Computed values

## cubic Li$_3$Cu (Pm$\bar{3}$m, No. 221)
AM05 results
remark: doubtful: it includes the strain energy of another functional's geometry
alloy formation energy referenced to the Fm$\bar{3}$m phases of lithium and copper: 97.04 meV atom⁻¹